First-principles data

Formula; Case; Functional; Remark; Result
Ga-O bond-breaking step in the aqueous HCl etching of In, Ga, Zn or Sn oxide (e.g. IGZO or ITO, modeled by the Ga(OH)2(H2O)-OIn(OH)2(H2O) cluster); 3 further explicit waters, etchant at 1 mol/L, its parts already together, a path on which the metal first binds the new group; r2SCAN-D4/SMD//B3LYP-D4; "this method missed its lab check; includes the metal's uptake of water; the metal may hold too few waters; forms with a further bridge, which can be much lower, were left out"; "Gibbs free energy of the reactant complex relative to the separated reactants at 25 °C -93.3 kJ mol⁻¹; G_rel of the intermediate after coordination of a new non-water ligand to the metal and before bond cleavage (25 °C, reference: separated reactants) -79.5 kJ mol⁻¹; G_rel of the product complex (25 °C, reference: infinitely separated reactants) -66.3 kJ mol⁻¹"
cleavage of the Si–N bond of the silicon nitride cluster model Si(NH2)3-NHSiF3 by HF in aqueous solution; 3 further explicit waters, etchant at 1 mol/L, associative path; ωB97M-V/C-PCM//B3LYP-D4; this method missed its lab check; "Gibbs free energy of the reactant complex relative to the separated reactants at 25 °C 15.0 kJ mol⁻¹; activation free energy from the separated reactants to the first transition state (Si–F bond formation) at 25 °C 28.1 kJ mol⁻¹; G(first intermediate, adduct) − G(separated reactants) at 25 °C -47.1 kJ mol⁻¹; Gibbs free energy of the second intermediate (adduct) relative to the separated reactants at 25 °C -6.6 kJ mol⁻¹; ΔG(25 °C) for separated reactants → TS3 (H transfer accompanying Si–O formation) 38.1 kJ mol⁻¹; free energy of adduct intermediate IM3 with respect to the isolated reactants at 25 °C -54.8 kJ mol⁻¹"
the aqueous cleavage of the Si-N bond of Si(NH2)3-N(CH3)2 (a cluster model of SiCN) by HF; 3 further explicit waters, etchant at 1 mol/L, associative path; LC-ωPBE-D3(BJ)/SMD//B3LYP-D4; this method missed its lab check; "Gibbs free energy of the reactant complex relative to the separated reactants at 25 °C -36.0 kJ mol⁻¹; activation free energy from the separated reactants to the first transition state (Si–F bond formation) at 25 °C -9.1 kJ mol⁻¹; ΔG(separated reactants → intermediate adduct) at 25 °C -56.1 kJ mol⁻¹; relative free energy of TS2 at 25 °C (Si-N cleavage, separated reactants taken as zero) -42.5 kJ mol⁻¹; G_rel of the product complex (25 °C, reference: infinitely separated reactants) -98.7 kJ mol⁻¹"
cleavage of the Si–O bond by aqueous F⁻ in the Si(OH)3-OSi(OH)3 cluster model of SiO2; 3 further explicit waters, etchant at 1 mol/L, associative path; DLPNO-CCSD(T)/CBS//B3LYP-D4 plus ωB97M-V/SMD solvation; this method missed its lab check; "Gibbs free energy of the reactant complex relative to the separated reactants at 25 °C -0.2 kJ mol⁻¹; activation free energy from the separated reactants to the first transition state (Si–F bond formation) at 25 °C 27.8 kJ mol⁻¹; ΔG(separated reactants → intermediate adduct) at 25 °C 10.5 kJ mol⁻¹; relative free energy of TS2 at 25 °C (Si-O cleavage, separated reactants taken as zero) 52.6 kJ mol⁻¹; G_rel of the product complex (25 °C, reference: infinitely separated reactants) 24.7 kJ mol⁻¹"
aqueous-phase rupture of the Ge–O linkage in Ge(OH)3-OGe(OH)3, a cluster mimicking GeO2, by HF2⁻ in the presence of NH4⁺; 3 further explicit waters, etchant at 1 mol/L, its parts already together, associative path; LC-ωPBE-D3(BJ)/SMD//B3LYP-D4; this method missed its lab check; "Gibbs free energy of the reactant complex relative to the separated reactants at 25 °C 13.9 kJ mol⁻¹; activation free energy from the separated reactants to the first transition state (Ge–F bond formation) at 25 °C 27.1 kJ mol⁻¹; G(first intermediate, adduct) − G(separated reactants) at 25 °C 10.9 kJ mol⁻¹; Gibbs free energy of the second intermediate (adduct) relative to the separated reactants at 25 °C 13.1 kJ mol⁻¹; Gibbs free energy change from the isolated reactants to transition state 3 (germanium–oxygen bond scission) at 25 °C 22.2 kJ mol⁻¹; G_rel of the product complex (25 °C, reference: infinitely separated reactants) 18.5 kJ mol⁻¹"
aqueous Si-Si cleavage reaction between HF and the SiH(SiH3)2-SiH3 cluster model of silicon; 3 further explicit waters, etchant at 1 mol/L, direct path with no adduct; DLPNO-CCSD(T)/CBS//B3LYP-D4 plus ωB97M-V/SMD solvation; this method missed its lab check; "Gibbs free energy of the reactant complex relative to the separated reactants at 25 °C 34.5 kJ mol⁻¹; activation free energy with respect to the isolated reactants at 25 °C (Si–Si scission with Si–F formation and 3 H transfers) 135.5 kJ mol⁻¹; G_rel of the product complex (25 °C, reference: infinitely separated reactants) -30.1 kJ mol⁻¹"
aqueous-phase rupture of the Si–O linkage by H3PO4 in tin silicate modeled as the cluster Si(OH)3-OSn(OH)3; 3 further explicit waters, etchant at 1 mol/L, associative path; ωB97M-V/C-PCM//B3LYP-D4; "this method missed its lab check; includes the metal's uptake of water; the metal may hold too few waters; forms with a further bridge, which can be much lower, were left out"; "Gibbs free energy of the reactant complex relative to the separated reactants at 25 °C -42.2 kJ mol⁻¹; activation free energy from the separated reactants to the first transition state (Si–O bond formation) at 25 °C -7.7 kJ mol⁻¹; G(first intermediate, adduct) − G(separated reactants) at 25 °C -16.5 kJ mol⁻¹; TS2 free energy referenced to the free reactants (H-transfer step, T = 25 °C) -2.6 kJ mol⁻¹; Gibbs free energy of the second intermediate (adduct) relative to the separated reactants at 25 °C -9.8 kJ mol⁻¹; free energy of adduct intermediate IM3 with respect to the isolated reactants at 25 °C 7.7 kJ mol⁻¹"
aqueous cleavage of the Si-O bond of SiF3-OAs(OH)2 (a cluster model of arsenic-doped oxide) by acid hydrolysis with H3O⁺; 3 further explicit waters, etchant at 1 mol/L, associative path; r2SCAN-D4/SMD//B3LYP-D4; "this method missed its lab check; probably too high, as the hydronium must stay beside the bond"; "Gibbs free energy of the reactant complex relative to the separated reactants at 25 °C 30.8 kJ mol⁻¹; activation free energy from the separated reactants to the first transition state (Si–O bond formation) at 25 °C 41.4 kJ mol⁻¹; G(first intermediate, adduct) − G(separated reactants) at 25 °C 33.9 kJ mol⁻¹; TS2 free energy referenced to the free reactants (H-transfer step, T = 25 °C) 45.3 kJ mol⁻¹; Gibbs free energy of the second intermediate (adduct) relative to the separated reactants at 25 °C 44.7 kJ mol⁻¹; free energy of adduct intermediate IM3 with respect to the isolated reactants at 25 °C 38.0 kJ mol⁻¹"
Si–Ge bond cleavage in Si(GeH3)3-GeH3 (a cluster model of SiGe) by HF2⁻ in aqueous solution; 3 further explicit waters, etchant at 1 mol/L, associative path; ωB97M-V/C-PCM//B3LYP-D4; this method missed its lab check; "Gibbs free energy of the reactant complex relative to the separated reactants at 25 °C 43.9 kJ mol⁻¹; G_rel of the 1st TS (Si–F formation with 2-fold H transfer, 25 °C, separated reactants as reference) 72.5 kJ mol⁻¹; G(first intermediate, adduct) − G(separated reactants) at 25 °C 67.2 kJ mol⁻¹; relative free energy of TS2 at 25 °C (Si-Ge cleavage, separated reactants taken as zero) 100.1 kJ mol⁻¹; G_rel of intermediate 2 after bond scission and attachment of a new group to the center (25 °C, reference: separated reactants) 91.5 kJ mol⁻¹; G_rel of the product complex (25 °C, reference: infinitely separated reactants) -23.2 kJ mol⁻¹"
aqueous hydrolysis of the silicon–nitrogen bond by H2O in silicon nitride modeled as the Si(NH2)2F-N(SiH3)2 cluster; 3 further explicit waters, in pure water, associative path; PBE0-D3(BJ)/SMD//B3LYP-D4; this method missed its lab check; "Gibbs free energy of the reactant complex relative to the separated reactants at 25 °C 15.4 kJ mol⁻¹; G(first intermediate, adduct) − G(separated reactants) at 25 °C 44.3 kJ mol⁻¹; Gibbs free energy of TS2 (3 H transfers) relative to the separated reactants at 25 °C 55.6 kJ mol⁻¹; Gibbs free energy of the second intermediate (adduct) relative to the separated reactants at 25 °C -12.4 kJ mol⁻¹; Gibbs free energy of TS3 (H transfer) relative to the separated reactants at 25 °C 18.5 kJ mol⁻¹; free energy of adduct intermediate IM3 with respect to the isolated reactants at 25 °C 17.9 kJ mol⁻¹"
aqueous In(OH)2(H2O)-SbH2 + H3PO4 reaction (In–Sb cleavage, InSb cluster model); 3 further explicit waters, etchant at 1 mol/L, a path on which the metal first binds the new group; ωB97M-V/SMD//B3LYP-D4; "this method missed its lab check; includes the metal's uptake of water; the metal may hold too few waters"; "Gibbs free energy of the reactant complex relative to the separated reactants at 25 °C -44.1 kJ mol⁻¹; activation free energy from the separated reactants to the first transition state (In–O bond formation) at 25 °C -18.5 kJ mol⁻¹; free-energy difference at 25 °C (first intermediate, with the bond intact and a non-water entering group attached to the metal, minus separated reactants) -66.2 kJ mol⁻¹; Gibbs free energy of TS2 (2 H transfers) relative to the separated reactants at 25 °C 54.9 kJ mol⁻¹; second-intermediate free energy referenced to the free reactants (bond not yet broken, entering group other than water bonded to the metal, 25 °C) 3.2 kJ mol⁻¹; Gibbs free energy change from the isolated reactants to transition state 3 (indium–antimony bond scission) at 25 °C 12.5 kJ mol⁻¹"
aqueous Si-N acid hydrolysis of Si(NH2)2F-NHSiH3 (SiN cluster model) with H3O⁺; 4 further explicit waters, etchant at 1 mol/L, associative path; PBE0-D3(BJ)/SMD//B3LYP-D4; this method missed its lab check; "Gibbs free energy of the reactant complex relative to the separated reactants at 25 °C -7.3 kJ mol⁻¹; activation free energy from the separated reactants to the first transition state (Si–O bond formation) at 25 °C 15.4 kJ mol⁻¹; G(first intermediate, adduct) − G(separated reactants) at 25 °C -19.4 kJ mol⁻¹; Gibbs free energy of TS3 (H transfer) relative to the separated reactants at 25 °C -24.3 kJ mol⁻¹; free energy of adduct intermediate IM3 with respect to the isolated reactants at 25 °C -49.3 kJ mol⁻¹; Gibbs free energy of the fourth transition state (Si-N bond cleavage) relative to the separated reactants at 25 °C -19.0 kJ mol⁻¹"
the aqueous cleavage of the B-N bond of B(OH)2-NHBH2 (a cluster model of boron nitride) by HF; 3 further explicit waters, etchant at 1 mol/L, associative path; LC-ωPBE-D3(BJ)/SMD//B3LYP-D4; this method missed its lab check; "Gibbs free energy of the reactant complex relative to the separated reactants at 25 °C 25.9 kJ mol⁻¹; free energy of TS1 (B–F formation with H transfer) relative to the isolated reactants at 25 °C 59.1 kJ mol⁻¹; G(first intermediate, adduct) − G(separated reactants) at 25 °C 40.3 kJ mol⁻¹; TS2 free energy referenced to the free reactants (H-transfer step, T = 25 °C) 65.2 kJ mol⁻¹; Gibbs free energy of the second intermediate (adduct) relative to the separated reactants at 25 °C 45.0 kJ mol⁻¹; G_rel of the product complex (25 °C, reference: infinitely separated reactants) -11.0 kJ mol⁻¹"
In–N bond cleavage in In(OH)2(H2O)-NHIn(OH)2(H2O) (a cluster model of InN) by HF2⁻ in aqueous solution; 3 further explicit waters, etchant at 1 mol/L, a path on which the metal first binds the new group; ωB97M-V/SMD//B3LYP-D4; "this method missed its lab check; includes the metal's uptake of water; the metal may hold too few waters; forms with a further bridge, which can be much lower, were left out"; "Gibbs free energy of the reactant complex relative to the separated reactants at 25 °C -36.5 kJ mol⁻¹; activation free energy from the separated reactants to the first transition state (In–F bond formation) at 25 °C -16.2 kJ mol⁻¹; free-energy difference at 25 °C (first intermediate, with the bond intact and a non-water entering group attached to the metal, minus separated reactants) -58.7 kJ mol⁻¹; Gibbs energy at 25 °C of the second transition state, where the indium–fluorine bond forms, referenced to infinitely separated reactants -11.2 kJ mol⁻¹; second-intermediate free energy referenced to the free reactants (bond not yet broken, entering group other than water bonded to the metal, 25 °C) -68.9 kJ mol⁻¹; Gibbs free energy change from the isolated reactants to transition state 3 (indium–nitrogen bond scission) at 25 °C 5.5 kJ mol⁻¹"
aqueous oxidation of the Si-Si bond of SiH3-SiH3 (a cluster model of silicon) by H2O2 with HCl; 3 further explicit waters, etchant at 1 mol/L, its parts already together, one-step oxidation; ωB97M-V/SMD//B3LYP-D4; this method missed its lab check; "Gibbs free energy of the reactant complex relative to the separated reactants at 25 °C 33.7 kJ mol⁻¹; Gibbs energy of the transition state relative to the separated reactants (2 Si-O bonds form, Si-Si breaks, O-O breaks and H transfer, 25 °C) 141.4 kJ/mol; G_rel of the product complex (25 °C, reference: infinitely separated reactants) -479.3 kJ mol⁻¹"
Si–N bond-breaking reaction of Si(NH2)3-NH2 (a cluster representing silicon nitride) with HF and acetic acid in water; 3 further explicit waters, etchant at 1 mol/L, its parts already together, associative path; ωB97M-V/C-PCM//B3LYP-D4; this method missed its lab check; "Gibbs free energy of the reactant complex relative to the separated reactants at 25 °C -2.1 kJ mol⁻¹; activation free energy from the separated reactants to the first transition state (Si–F bond formation) at 25 °C 11.6 kJ mol⁻¹; G(first intermediate, adduct) − G(separated reactants) at 25 °C -33.5 kJ mol⁻¹; Gibbs free energy of the second intermediate (adduct) relative to the separated reactants at 25 °C -61.9 kJ mol⁻¹; free energy of adduct intermediate IM3 with respect to the isolated reactants at 25 °C -24.0 kJ mol⁻¹; ΔG for forming the fourth intermediate, an adduct, from the isolated reactants at 25 °C -49.0 kJ mol⁻¹"
aqueous cleavage of the Sb-O bond of Sb(OH)2-OSb(OH)2 (a cluster model of the native oxide of a III-V compound of Sb) by HCl; 3 further explicit waters, etchant at 1 mol/L, its parts already together, associative path; r2SCAN-D4/SMD//B3LYP-D4; this method missed its lab check; "Gibbs free energy of the reactant complex relative to the separated reactants at 25 °C -0.7 kJ mol⁻¹; G(first intermediate, adduct) − G(separated reactants) at 25 °C -0.3 kJ mol⁻¹; TS2 free energy referenced to the free reactants (H-transfer step, T = 25 °C) 1.8 kJ mol⁻¹; Gibbs free energy of the second intermediate (adduct) relative to the separated reactants at 25 °C -11.1 kJ mol⁻¹; G_rel of the product complex (25 °C, reference: infinitely separated reactants) -8.3 kJ mol⁻¹"
the aqueous oxidation of the Si-Si bond of Si(OH)3-SiH2BH3⁻ (a cluster model of boron-doped silicon) by peracetic acid; 3 further explicit waters, etchant at 1 mol/L, one-step oxidation; ωB97M-V/SMD//B3LYP-D4; this method missed its lab check; "Gibbs free energy of the reactant complex relative to the separated reactants at 25 °C 14.2 kJ mol⁻¹; Gibbs energy of the transition state relative to the separated reactants (2 Si-O bonds form, Si-Si breaks, O-O breaks and 2 H transfers, 25 °C) 97.0 kJ/mol; G_rel of the product complex (25 °C, reference: infinitely separated reactants) -543.1 kJ mol⁻¹"
aqueous Si–N bond cleavage in Si(OH)3-NH2 (Si3N4 cluster model) by H2O with the assistance of H3PO4; 3 further explicit waters, etchant at 1 mol/L, associative path; PBE0-D3(BJ)/SMD//B3LYP-D4; this method missed its lab check; "Gibbs free energy of the reactant complex relative to the separated reactants at 25 °C -21.3 kJ mol⁻¹; activation free energy from the separated reactants to the first transition state (Si–O bond formation) at 25 °C 16.8 kJ mol⁻¹; G(first intermediate, adduct) − G(separated reactants) at 25 °C -2.6 kJ mol⁻¹; Gibbs free energy of the second intermediate (adduct) relative to the separated reactants at 25 °C -8.8 kJ mol⁻¹; Gibbs free energy change from the isolated reactants to transition state 3 (silicon–nitrogen bond scission) at 25 °C 2.4 kJ mol⁻¹; G_rel of the product complex (25 °C, reference: infinitely separated reactants) -71.1 kJ mol⁻¹"
the aqueous cleavage of the Si-N bond of Si(OH)3-NHBH2 (a cluster model of SiBN) by water; 3 further explicit waters, in pure water, associative path; DLPNO-CCSD(T)/CBS//B3LYP-D4 plus ωB97M-V/SMD solvation; this method missed its lab check; "Gibbs free energy of the reactant complex relative to the separated reactants at 25 °C 15.1 kJ mol⁻¹; ΔG(separated reactants → intermediate adduct) at 25 °C 103.0 kJ mol⁻¹; G(TS2) − G(separated reactants) for Si–N bond breaking with H transfer at 25 °C 118.5 kJ mol⁻¹; G_rel of the product complex (25 °C, reference: infinitely separated reactants) -26.4 kJ mol⁻¹"
aqueous etch step in which H2O, aided by the F⁻ ion, breaks the Si-Ge bond of the SiGe model cluster Si(GeH3)(OH)2-GeH3; 3 further explicit waters, etchant at 1 mol/L, direct path with no adduct; r2SCAN-D4/SMD//B3LYP-D4; this method missed its lab check; "Gibbs free energy of the reactant complex relative to the separated reactants at 25 °C 4.0 kJ mol⁻¹; G_rel(TS1) for Si-O formation, Si-Ge scission and H transfer (T = 25 °C, separated reactants = 0) 53.1 kJ mol⁻¹; ΔG(INT) relative to isolated reactants (bond cleaved, new group on central atom, T = 25 °C) 12.7 kJ mol⁻¹; TS2 free energy referenced to the free reactants (H-transfer step, T = 25 °C) 10.2 kJ mol⁻¹; G_rel of the product complex (25 °C, reference: infinitely separated reactants) -87.2 kJ mol⁻¹"
aqueous cleavage of the Si-N bond of Si(OPO(OH)2)(OH)2-NHSiH3 (a cluster model of nitride in phosphoric acid) by OH⁻; 3 further explicit waters, etchant at 1 mol/L, associative path; ωB97M-V/C-PCM//B3LYP-D4; this method missed its lab check; "Gibbs free energy of the reactant complex relative to the separated reactants at 25 °C -97.0 kJ mol⁻¹; free energy of TS1 (Si–O formation with H transfer) relative to the isolated reactants at 25 °C -24.0 kJ mol⁻¹; ΔG(separated reactants → intermediate adduct) at 25 °C -89.2 kJ mol⁻¹; relative free energy of TS2 at 25 °C (Si-N cleavage, separated reactants taken as zero) -79.8 kJ mol⁻¹; G_rel of the product complex (25 °C, reference: infinitely separated reactants) -117.0 kJ mol⁻¹"
aqueous-phase reaction Si(SiH3)2(OH)-SiH3 + HF in the presence of HCl (Si–Si cleavage, Si cluster model); 3 further explicit waters, etchant at 1 mol/L, its parts already together, associative path; r2SCAN-D4/SMD//B3LYP-D4; this method missed its lab check; "Gibbs free energy of the reactant complex relative to the separated reactants at 25 °C 14.2 kJ mol⁻¹; G_rel of the 1st TS (Si–F formation with 2-fold H transfer, 25 °C, separated reactants as reference) 71.1 kJ mol⁻¹; ΔG(separated reactants → intermediate adduct) at 25 °C 65.1 kJ mol⁻¹; ΔG‡ of TS2 for Si–Si scission with 2 H transfers at 25 °C, measured from the separated reactants 120.3 kJ mol⁻¹; G_rel of the product complex (25 °C, reference: infinitely separated reactants) -73.5 kJ mol⁻¹"
cleavage of the Si–O bond in Si(CH3)2F-OSiH3, a molecular model of low-k organosilicate glass, by the HF2⁻ ion in water; 3 further explicit waters, etchant at 1 mol/L, associative path; PBE0-D3(BJ)/SMD//B3LYP-D4; this method missed its lab check; "Gibbs free energy of the reactant complex relative to the separated reactants at 25 °C 33.4 kJ mol⁻¹; activation free energy from the separated reactants to the first transition state (Si–F bond formation) at 25 °C 58.3 kJ mol⁻¹; ΔG(separated reactants → intermediate adduct) at 25 °C 54.3 kJ mol⁻¹; G(TS2) − G(separated reactants) for Si–O bond breaking with H transfer at 25 °C 66.6 kJ mol⁻¹; G_rel of the product complex (25 °C, reference: infinitely separated reactants) 38.2 kJ mol⁻¹"